First-principles data

* Ti2CuAg3 [P-6m2]: SCAN (remark: doubtful: it includes the strain energy of another functional's geometry) E_mix (ref. TiCu₂ and TiAg₂, both P6/mmm) 34.09 meV/atom